First-principles data

BeN2Zr (space group P3m1)
functional: DFT (r2SCAN)
enthalpy of formation: -1.37 eV/atom

O5SiW (space group C2/c)
functional: DFT (r2SCAN)
enthalpy of formation: -2.55 eV/atom

Cs2Se4TlV (space group Fddd)
functional: r²SCAN+rVV10
enthalpy of formation: -1.06 eV/atom

Ba2Hf2N7Pa2 (space group P-4m2)
functional: r²SCAN+rVV10
enthalpy of formation: -1.70 eV/atom

O7TiV2 (space group C2/c)
functional: DFT (r2SCAN)
enthalpy of formation: -2.73 eV/atom

La2Ni3 (space group Cmcm)
functional: DFT (r2SCAN)
enthalpy of formation: -0.26 eV/atom

La5N2O14Y (space group P-1)
functional: DFT (r2SCAN)
enthalpy of formation: -2.67 eV/atom

C2Mo3 (space group Cmcm)
functional: DFT (r2SCAN)
enthalpy of formation: -0.03 eV/atom
experiment: C2Mo3 (phase not stated): formation enthalpy = -64 kJ/mol

CsKBiS2 (space group Pc)
functional: r²SCAN+rVV10
enthalpy of formation: -1.00 eV/atom

La2IrSi3 (space group Fddd)
functional: r²SCAN+rVV10
enthalpy of formation: -0.98 eV/atom

N3ScW (space group C2/c)
functional: DFT (r2SCAN)
enthalpy of formation: -1.14 eV/atom

AlHf6Pd16Si6 (space group Fm-3m)
functional: DFT (r2SCAN)
enthalpy of formation: -0.81 eV/atom

GaGe2O16SbTi4 (space group Pmma)
functional: r²SCAN+rVV10
enthalpy of formation: -2.57 eV/atom

La12BiCuMg5Pt5O36 (space group P-1)
functional: DFT (r2SCAN)
enthalpy of formation: -2.68 eV/atom

AuBa12Lu23O48 (space group P1)
functional: DFT (r2SCAN)
enthalpy of formation: -3.42 eV/atom

AsC4HfTa2V2 (space group P6_3/mmc)
functional: DFT (r2SCAN)
enthalpy of formation: -0.78 eV/atom

Pt4Sn (space group P4/m)
functional: DFT-PBEsol
enthalpy of formation: -0.28 eV/atom

HfSe4Ta (space group P2/m)
functional: r²SCAN+rVV10
enthalpy of formation: -1.22 eV/atom

AlMn3Pt4 (space group P4/mmm)
functional: DFT (r2SCAN)
enthalpy of formation: -0.83 eV/atom

PdRuIr2Te8 (space group P21/m)
functional: r²SCAN+rVV10
enthalpy of formation: -0.33 eV/atom

AsCo2Sc (space group Fm-3m)
functional: DFT (r2SCAN)
enthalpy of formation: -0.40 eV/atom

guanajuatite (bismuth triselenide)
functional: optB88-vdW
enthalpy of formation: -0.37 eV/atom
experiment: Bi2Se3 (R-3m): formation enthalpy = -33.5 kcal/mol (298 K, high-temperature calorimetry)

Al3Be3CaCu4Y (space group C2)
functional: DFT (r2SCAN)
enthalpy of formation: -0.28 eV/atom

FI13Nb6 (space group Cmc2_1)
functional: r²SCAN+rVV10
enthalpy of formation: -0.77 eV/atom